CaCuSn2 in #11
functional: r²SCAN
mean Bader charge (Ca): 1.42 e
mean Bader charge (Cu): -0.47 e
mean Bader charge (Sn): -0.48 e

La2Sc4Si3O2 in #139
functional: r²SCAN
states at the Fermi level per eV per atom of its element (La 5d): 0.41
states at the Fermi level per eV per atom of its element (La 4f): 0.067
states at the Fermi level per eV per atom of its element (Sc 3d): 0.50
states at the Fermi level per eV per atom of its element (Si 3p): 0.15
states at the Fermi level per eV per atom of its element (O 2p): 0.024

CoVSe3 in #40
functional: r2SCAN+rVV10
nearest neighbours (Co–Se): 2.29 Å
nearest neighbours (V–Se): 2.41 Å

barium fluoride in #189
functional: r²SCAN
electron mass (in the ab plane): 0.88 m_e
electron mass (along c): 0.40 m_e

CuAmSe2 in P3m1
functional: r²SCAN
site moments (Cu): -0.11 μB
site moments (Am): 6.06 μB

Sr5Ga2Sn in #140
functional: r²SCAN
site moments (Ga): 0.04 μB

TlOsF6 in R-3m
functional: r²SCAN
electrons per atom (filled shells, F 2p): 5.5
band centre from the valence band top (filled shells, F 2p): -4.00 eV

CuNiSe4 in #14
functional: r²SCAN
resistivity times mean free path along worst axis: 27.2 ×10⁻¹⁶ Ω m²

Cs2KBO3 in C2
functional: r²SCAN
volume: 21.1 Å³/atom

LaPt3Al2 in #191
functional: r²SCAN
volume: 18.1 Å³/atom

Cs3(BF4)F2 in #36
functional: r2SCAN shifted to the HSE06 gap
onset of direct absorption at 1 per μm: 6.97 eV
calculated onset above band gap: 0.22 eV
onset of direct absorption at 10 per μm: 8.45 eV
direct absorption at 589 nm: 0.00 per μm
efficiency of an ideal solar cell 0.5 μm thick by direct absorption: 0.0 %

Cs2RbAcCl6 in #12
functional: r2SCAN+SOC
valence spin splitting: 0.00 meV
valence spin splitting coefficient α: 0.00 eV Å
conduction spin splitting: 0.00 meV
conduction spin splitting coefficient α: 0.00 eV Å